rhombohedral B2O6PbSi (R-3, No. 148) by DFT-HSE06 → elastic Debye temperature θD 530.5 K